First-principles data

When heavily boron-doped SiGe (F-43m, 1.5×10²¹ dopant atoms/cm³ on 6.25% of the germanium sites) (ordered alloy, periodic array of neutral dopants, at the undoped r2SCAN lattice, site symmetry -43m) is calculated with r2SCAN (remark: not checked against measurements), the average distance from B to its nearest neighbors is 2.099 angstrom, the shift of B away from its nominal lattice site is 0.00 angstrom and the mean nearest-neighbour distance at the substitution site in the pristine host is 2.402 angstrom.